First-principles data

α-Bi2O3 (P21/c), on the r2SCAN structure by mBJ -> theoretical band gap 3.27 eV; vs expt.: band gap 2.8 eV (approximate)
wurtzite CuH by r2SCANh -> theoretical band gap 1.37 eV